First-principles data

Ba3P2O2Se6 [P-3m1] | GGA-PBEsol | C33 91.32 GPa | C44 15.48 GPa | Poisson's ratio (Hill) 0.333 | polycrystalline longitudinal sound velocity 3.184 km s⁻¹ | speed of sound (shear waves, polycrystal) 1.591 km s⁻¹ | elastic Debye temperature θD 177.8 K
Pb4SnS4Se [R-3m], +2% equibiaxial strain in (0001), other strain components zero | HISS | calculated minimum direct band gap 0.864 eV | energy relative to the unstrained structure 8.459 meV per atom | direction-averaged in-plane stress σip (positive for tension) 2.464 GPa